Computed values

V₃B₄ (Immm, No. 71), ε_[100] = -1%, uniaxial
functional: AM05
N(E) within ~0.2 eV of EF: 0.412 states/eV per atom

KPdS6Br (P312)
functional: r²SCAN
remark: doubtful: it relaxed to a cell whose proportions differ from the given one's by over 8%
mean atomic volume: 28.1 Å3/atom

LuPb (Cmcm, No. 63), same cell size and shape as ScPb
functional: HSE06
lowest Γ-point phonon frequency excluding acoustic modes (imaginary reported as negative): 39.30 cm-1

MgHg4SeTe4 (Imm2), at 4 GPa
functional: LC-ωPBE
theoretical smallest valence-to-conduction band gap at the same k-point: 4.900 eV